First-principles data

Formula & Space group & Method & Mean electron mass [electron masses] \\
\hline
SrMg2Al2N4 & Cm & r²SCAN & 0.32 \\
Na$_{2}$AmAtO$_{6}$ & R$\bar{3}$, rhombohedral & r²SCAN & 1.90 \\
BaSI & C2/m, monoclinic & r2SCAN+rVV10 & 0.78 \\
Tl$_{2}$HgSnSe$_{4}$ & I$\bar{4}$2m, tetragonal & r2SCAN+rVV10 & 0.26 \\
Rb$_{2}$CuInCl$_{6}$ & Fm$\bar{3}$m, cubic & r2SCAN+rVV10 & 0.27 \\
K$_{3}$BiTe$_{3}$ & P2$_{1}$3, cubic & r2SCAN+rVV10 & 2.20 \\
TlYIn$_{2}$Br$_{6}$ & R3, rhombohedral & r2SCAN+rVV10 & 1.30 \\
C$_{7}$H$_{7}$Ag$_{2}$BrO$_{8}$S & P$\bar{1}$, triclinic & r2SCAN+rVV10 & 3.10 \\